Computed values

At the r²SCAN-D4/SMD//B3LYP-D4 level, the aqueous cleavage of the Si-Si bond of SiH2-SiH2 in the ring SiH2(SiH2)5 (a cluster model of amorphous silicon) by F⁻ (3 further explicit waters, etchant at 1 mol/L, associative path) (remark: this method missed its lab check; no saddle was found, so a constrained structure stands in for it) shows a Gibbs energy of the second transition state relative to the separated reactants (Si-Si breaks, 25 °C) of 96.4 kJ/mol and a Gibbs energy of the third transition state relative to the separated reactants (Si-O forms, 25 °C) of 92.5 kJ/mol.

At the HSE06 level, Li on Mg's site next to Li on Mg's site in MgO (Fm-3m) (charge 0, spin 1, about D2h symmetry) (remark: HSE06, which gave the structure, may spread the hole too far) shows a net spin on all the Li atoms of 0.00 electrons, a net spin on all the Mg atoms of -0.03 electrons and a net spin on all the O atoms of 2.03 electrons.

At the rev-vdW-DF2 level, the band of the Si-O stretch of OH bonded to Si (mixed with the bend of OH bonded to Si; motion of the slab's own bonds; the higher in wavenumber of 2 such; 2 modes per cell) at the reacting site after the step O-H* + Hf(MeCp)2Me(OMe) → O-Hf(MeCp)2Me* + MeOH on α-cristobalite SiO2(101) with 4.9 single silanols per nm² (1.6 nm² cell) (remark: the product may have lower forms) shows a mean length of the stretching bonds of 1.636 Å.

According to r²SCAN with half a core hole, an O atom (neighbours Ga at 1.81 Å (which has 4 O), Zn at 1.93 Å (4 O), Zn at 1.93 Å (4 O)) in non-crystalline Ga-Zn oxide of metal composition Ga:Zn = 2:1 (defect-free, quenched sample 6, 1 eV broadening, energy scale calibrated to ZnO's measured peak) (remark: such values missed their lab check; a learned potential made the glass) has an onset of the O K-edge absorption (where the cross-section reaches 0.25 Mb) of 532.23 eV, a centroid of the O K-edge absorption (over 528 to 548 eV) of 538.99 eV, a peak energy of the O K-edge absorption (1st of 2 peaks) of 536.3 eV and a peak energy of the O K-edge absorption (2nd of 2 peaks) of 547.3 eV.

At the PW6B95-D3(BJ)//ωB97X-D3(BJ) level, the reactant complex of the gas-phase reaction Hf(CH3)2Cp2 + Si(OH)(OSiH3)3 → Hf(CH3)2Cp(OH) + Si(OSiH3)3(cyclo[CHCHCHCHCH]) (singlet; second reactant: a molecular model of a lone silanol; surface modeled: silica) (remark: not checked against measurements) shows an enthalpy at 298 K relative to the separated reactants of -34.5 kJ/mol.

According to HSE06 on r²SCAN geometries, an O atom (bonded to 2 Ga and 1 Zn at 1.83 to 1.94 Å) in amorphous multicomponent oxide with In, Ga and Zn cations in a mole ratio of 3:2:1 (defect-free, quenched sample 5) (remark: such values missed their lab check; a learned potential made the glass) has a quadrupole coupling C_Q of ¹⁷O of 5.94 MHz.

According to r²SCAN+rVV10//rev-vdW-DF2, Ta(CH3)3Cl2(ads) on TaSi2(10-12) (Si-term., 3.9 N(CH3)2/nm² preadsorbed) (1.53 nm² cell) (remark: a rough estimate, and no saddle; the path's top lies elsewhere) has an energy to press the molecule through the layer, relative to the gas of 1.91 eV.

According to rev-vdW-DF2, the carbon adatom on the (110) face of molybdenum with a pre-existing adlayer of 2.3 2,4-pentanedionate ligands per nm² (1.75 nm² cell, acac: acetylacetonate) (remark: this method missed its lab check on clean surfaces; the layer has a lower arrangement that the search missed; the clean surface's cell may differ in width) has a change in adsorption energy from the clean surface (positive if weaker) of -0.15 eV.